Calculated properties

Task: estimate the r2SCAN+rVV10 result for Ir-193 Mossbauer data on CsAg2IrCl8 (No. 2).
Answer: quadrupole splitting (Ir) 1.99 mm/s, field gradient Vzz (Ir) 12.3 ×10²¹ V/m² and field gradient's asymmetry (Ir) 0.56

Q: What does r2SCAN+SOC give for Fe2Ni5Cu (No. 139)?
A: The orbital moments (spins along c, Fe) is 0.052 μB and the orbital moments (spins along a, Fe) is 0.054 μB.

Task: estimate the r²SCAN result for SrCa5 (No. 8).
Answer: plasma frequency 1.16 eV, rms Fermi velocity 2.76 ×10⁵ m/s, resistivity times mean free path 113 ×10⁻¹⁶ Ω m², lowest plasma frequency 1.12 eV, highest plasma frequency 1.20 eV and resistivity times mean free path along best axis 103 ×10⁻¹⁶ Ω m²

Q: What does r2SCAN+SOC give for Fe4Pd5Pt (P4/mmm)?
A: The orbital moments (spins along c, Pt) is 0.025 μB and the orbital moments (spins along a, Pt) is 0.044 μB.